Computed values

| crystal | theory | remark | result |
|---|---|---|---|
| rhombohedral CaPtF6(11-20) covered by tetragonal BaO2(001) | r2SCAN+rVV10 with HSE06 band edges | - | valence band offset (BaO2 relative to CaPtF6) 2.62 eV; conduction band offset (BaO2 relative to CaPtF6) 1.84 eV |
| tetragonal MnF2(100) covered by CaFe2O4-type SrY2O4(001) | r2SCAN+rVV10 with HSE06 band edges | - | valence band offset (SrY2O4 relative to MnF2) -0.30 eV; conduction band offset (SrY2O4 relative to MnF2) 0.19 eV |
| Pbca HfO2(001) on P2/c ScTaO4(010) | r2SCAN+rVV10 with HSE06 band edges | - | valence band offset (HfO2 relative to ScTaO4) -0.21 eV; conduction band offset (HfO2 relative to ScTaO4) 0.01 eV |
| tetragonal SnO(001) covered by tetragonal Cu2CdGeSe4(001) | r2SCAN+rVV10 with HSE06 band edges | - | valence band offset (Cu2CdGeSe4 relative to SnO) -0.23 eV; conduction band offset (Cu2CdGeSe4 relative to SnO) 0.35 eV |
| I41/a BaWO4(101) on Cmc21 Y3GaO6(110) | r2SCAN+rVV10 with HSE06 band edges | - | valence band offset (BaWO4 relative to Y3GaO6) -0.92 eV; conduction band offset (BaWO4 relative to Y3GaO6) -0.14 eV |
| cubic ZnSe(100) covered by tetragonal ZnSnAs2(100), fit 2 | r2SCAN+rVV10 with dielectric-dependent hybrid r2SCAN band edges | not checked against measurements | valence band offset (ZnSnAs2 relative to ZnSe) 1.55 eV; conduction band offset (ZnSnAs2 relative to ZnSe) -0.57 eV |
| Fdd2 TiP2S6(110) on Cmc21 Ag2GeS3(100) | r2SCAN+rVV10 with HSE06 band edges | - | valence band offset (TiP2S6 relative to Ag2GeS3) -0.99 eV; conduction band offset (TiP2S6 relative to Ag2GeS3) -0.28 eV |
| orthorhombic OsAs2(001) covered by hexagonal CaTa4O11(10-12) | r2SCAN+rVV10 with HSE06 band edges | - | valence band offset (CaTa4O11 relative to OsAs2) -3.10 eV; conduction band offset (CaTa4O11 relative to OsAs2) 0.60 eV |
| Pmn21 Cu2MgSiS4(110) on R-3m Sr2NBr(10-11) | r2SCAN+rVV10 with HSE06 band edges | - | valence band offset (Cu2MgSiS4 relative to Sr2NBr) -0.96 eV; conduction band offset (Cu2MgSiS4 relative to Sr2NBr) -0.73 eV |
| SiO2(110) [I-42d] covered by cubic BeS(110) | r2SCAN+rVV10 with HSE06 band edges | - | valence band offset (BeS relative to SiO2) 2.46 eV; conduction band offset (BeS relative to SiO2) -1.29 eV |
| antifluorite Mg2Si(110) covered by tetragonal AgInSe2(101) | r2SCAN+rVV10 with HSE06 band edges | - | valence band offset (AgInSe2 relative to Mg2Si) -0.97 eV; conduction band offset (AgInSe2 relative to Mg2Si) -0.63 eV |
| R-3m RbYS2(0001) on Fddd RuAl2(001) | r2SCAN+rVV10 with HSE06 band edges | - | valence band offset (RbYS2 relative to RuAl2) -0.59 eV; conduction band offset (RbYS2 relative to RuAl2) 2.04 eV |
| tetragonal Ba4As2O(101) covered by tetragonal La2O2Te(101) | r2SCAN+rVV10 with HSE06 band edges | - | valence band offset (La2O2Te relative to Ba4As2O) -0.70 eV; conduction band offset (La2O2Te relative to Ba4As2O) 0.78 eV |
| tetragonal AlInP2(100) [zincblende (110)] covered by tetragonal CdGeAs2(110), fit 3 | r2SCAN+rVV10 with dielectric-dependent hybrid r2SCAN band edges | this method missed its lab check | valence band offset (CdGeAs2 relative to AlInP2) 0.77 eV; conduction band offset (CdGeAs2 relative to AlInP2) -1.14 eV |
| orthorhombic AlGaN2(100) [wurtzite (11-20)] covered by SiO2(001) [P43212] | r2SCAN+rVV10 with HSE06 band edges | - | valence band offset (SiO2 relative to AlGaN2) -1.22 eV; conduction band offset (SiO2 relative to AlGaN2) 1.98 eV |
| cubic In2O3(100) covered by tetragonal Ba2OTe(001) | r2SCAN+rVV10 with HSE06 band edges | - | valence band offset (Ba2OTe relative to In2O3) 1.82 eV; conduction band offset (Ba2OTe relative to In2O3) 1.63 eV |
| tetragonal AlInAs2(001) [zincblende (100)] covered by tetragonal CdSnAs2(100), fit 4 | hybrid DFT (HSE06) | not checked against measurements | valence band offset (CdSnAs2 relative to AlInAs2) 0.21 eV; conduction band offset (CdSnAs2 relative to AlInAs2) -1.01 eV |
| P63/mmc WS2(0001) on P-4m2 Si3Ge(112) [diamond structure (110)] | r2SCAN+rVV10 with HSE06 band edges | - | valence band offset (WS2 relative to Si3Ge) -0.13 eV; conduction band offset (WS2 relative to Si3Ge) 0.55 eV |
| pyrochlore Ca2Ta2O7(100) covered by tetragonal Sr2ZnN2(001) | r2SCAN+rVV10 with HSE06 band edges | - | valence band offset (Sr2ZnN2 relative to Ca2Ta2O7) 2.75 eV; conduction band offset (Sr2ZnN2 relative to Ca2Ta2O7) 0.65 eV |
| P3121 Se(10-10) on I4/mmm Dy2O2Te(103) | r2SCAN+rVV10 with HSE06 band edges | 4f levels left out | valence band offset (Se relative to Dy2O2Te) -0.34 eV; conduction band offset (Se relative to Dy2O2Te) -0.43 eV |
| P63/mmc InSe(0001) on Fm-3m PbS(111) | r2SCAN+rVV10 with HSE06 band edges | - | valence band offset (InSe relative to PbS) -1.16 eV |
| P-4m2 AlInP2(112) [zincblende (110)] on P-4m2 AlGaAs2(112) [zincblende (110)], fit 2 | hybrid DFT (HSE06) | not checked against measurements | valence band offset (AlInP2 relative to AlGaAs2) -0.39 eV; conduction band offset (AlInP2 relative to AlGaAs2) 0.03 eV |
| C2/c Y2SiO5(11-1) on P21/m In6S7(001) | r2SCAN+rVV10 with HSE06 band edges | - | valence band offset (Y2SiO5 relative to In6S7) -2.52 eV; conduction band offset (Y2SiO5 relative to In6S7) 3.34 eV |
| hexagonal CdS(10-10) covered by cubic BaSnO3(100) | r2SCAN+rVV10 with HSE06 band edges | - | valence band offset (BaSnO3 relative to CdS) -1.52 eV; conduction band offset (BaSnO3 relative to CdS) -1.13 eV |